First-principles data

GaIn₂AsSb₂ (Imm2) | PET-OMat-S (machine-learned potential) | formation energy per atom: -0.1 eV atom⁻¹
Sn3Ge8C (Pm) | PET-OMat-S (machine-learned potential) | formation energy per atom: 0.2 eV atom⁻¹
Bi₂SbTe₃ (P3̄m1) | WC (remark: doubtful: it includes the strain energy of another functional's geometry) | formation energy per atom: 0.0 eV atom⁻¹
SnSiC2 (P3m1), P3m1 order with 12% unlike pairs | PET-OMAD-S+D3(BJ) (machine-learned potential) | formation energy per atom: 0.4 eV atom⁻¹
Al₄VHgSe₈ (F4̄3m) | DFT (PBEsol) | formation energy per atom: -0.6 eV atom⁻¹
AgLiCl₂ (P4/mmm) | PET-OMat-S (machine-learned potential) | formation energy per atom: -1.0 eV atom⁻¹
In₃As₂Sb (P3m1) | DFT (PBEsol) | formation energy per atom: -0.1 eV atom⁻¹
ScCuSe₂ (I4̄2d) | PET-OMat-S (machine-learned potential) | formation energy per atom: -1.0 eV atom⁻¹
MnCdIn₂Cl₆ (R3) | DFT (PBEsol) | formation energy per atom: -1.0 eV atom⁻¹
CaSi2 (Fm-3m) | revPBE | formation energy per atom: 0.5 eV atom⁻¹ [experimental value: CaSi2 (C12, R-3m): formation enthalpy -151 kJ/mol (298 K)]
Fe₄LaLu (F4̄3m) | PET-OMat-S (machine-learned potential) | formation energy per atom: 0.0 eV atom⁻¹
Sn3SiO8 (Pmmm) | SevenNet-0 (machine-learned potential) | formation energy per atom: -1.8 eV atom⁻¹
Ta₂SiGe (Pmmm) | r2SCAN meta-GGA | formation energy per atom: -0.1 eV atom⁻¹
BeCd₂Se₃ (P3m1) | DFT (PBEsol) | formation energy per atom: -0.5 eV atom⁻¹
CsCl-type SiRu (Pm-3m) | rSCAN | formation energy per atom: -0.6 eV atom⁻¹ [experimental value: SiRu (phase not stated): formation enthalpy -84.5 kJ/mol, or -0.438 eV/atom (298 K)]
K5LiF6 (P-3m1) | DFT (PBE) | formation energy per atom: -2.7 eV atom⁻¹
MoHfN₂ (P6̄m2) | r2SCAN meta-GGA (remark: doubtful) | formation energy per atom: -1.1 eV atom⁻¹
Cd₃SeTe₂ (P3m1) | AM05 | formation energy per atom: -0.5 eV atom⁻¹
NaInTe2 (I4/mcm) | PET-MAD-S 1.6 (machine-learned potential) | formation energy per atom: -0.8 eV atom⁻¹
YKS₂ (R3̄m) | DFT-LDA (remark: doubtful: it includes the strain energy of another functional's geometry) | formation energy per atom: -2.0 eV atom⁻¹
rutile ZnF2 (P42/mnm) | DFT (PBE) | formation energy per atom: -2.3 eV atom⁻¹ [experimental value: formation enthalpy -764.4 kJ/mol (298 K, fluorine bomb calorimetry)]
PtCo₂Ir (C2/m) | DFT (PBE) (remark: doubtful: it includes the strain energy of another functional's geometry) | formation energy per atom: 0.0 eV atom⁻¹
TlP (Pm-3m) | DFT-LDA | formation energy per atom: 0.5 eV atom⁻¹
SnSi₆C (Cm) | DFT (PBEsol) | formation energy per atom: 0.2 eV atom⁻¹